DFT results

Task: estimate the SevenNet-l3i5 (machine-learned potential) result for a Ru(Ir) center (6-fold site) in monoclinic Ni5Ir3Si8 (space group Cm, #8) (on 1 of 6 sublattice sites).
Answer: substitution energy E_sub 0.1 eV

Q: What does r2SCAN give for As substituting for Ge in chalcopyrite CdGeP2 (space group I-42d) (1 in 8)?
A: The substitution energy E_sub is 1.5 eV.